Q: What does HSE06 ΔSCF on r2SCAN+rVV10 geometries give for a Si atom (in SiH3; bonded to 3 H, and to Si of the surface) of reacted SiH2 (turned into SiH3 (with H from the slab, on Si)) on Si(111), with one H on each top Si atom (coverage 0.87 per nm²) (remark: its lab check passed, but had no case like this; other products may be lower)?
A: The Si 2p3/2 BE (vs. E_vac of the adsorbate-free surface, one-point calibration to experiment) is 104.84 eV and the Si 2p3/2 CLS relative to the substrate component is 0.78 eV.

Task: estimate the r2SCAN ΔSCF on r2SCAN+rVV10 geometries result for a Si atom (in a molecule with no bond to the surface; bonded to 3 O and C) of intact adsorbed (3-aminopropyl)triethoxysilane on β-Si3N4(0001) surface with 6.0 NH2 and 6.0 NH groups per nm² (θ = 0.67 nm⁻²) (remark: its lab check passed, but had no case like this).
Answer: Si 2p3/2 BE (vs. E_vac of the adsorbate-free surface, one-point calibration to experiment) 106.26 eV, Si 2p3/2 CLS relative to the substrate component 1.59 eV, initial-state term of ΔEB(Si 2p3/2) relative to the substrate line 0.80 eV and Si 2p3/2 core-level shift from the substrate line (final-state part only) 0.79 eV